Computed values

CeNa2Se3 (#65) by r2SCAN+rVV10 -> static relative permittivity 15
post-aragonite SrCO3 by r²SCAN -> static relative permittivity 20 [lab value: SrCO3 (phase not stated): static permittivity 8.85 (291 K, at 0.2 MHz)]
Bi2RbF7 (#63) by r²SCAN -> static relative permittivity 15
Cd2P2O7 (C2/m) by r²SCAN -> static relative permittivity 9
SnHfS3 (#62) by r²SCAN -> static relative permittivity 19
TlI3 (#12) by r2SCAN+rVV10 -> static relative permittivity 24
ScAc3O6 (#14) by r²SCAN -> static relative permittivity 37
hexagonal perovskite Ti4La4BaO15 by r²SCAN -> static relative permittivity 85 [lab value: static permittivity 44.4 (ceramic, microwave frequency, 98.4% dense)]
K3TcO2C4N4 (#2) by r2SCAN+rVV10 -> static relative permittivity 5
Zr4Li6S11 (#2) by r²SCAN -> static relative permittivity 50
ZrTl2Cl6 (#14) by r2SCAN+rVV10 -> static relative permittivity 15
BiSeCl (#12) by r2SCAN+D4 -> static relative permittivity 28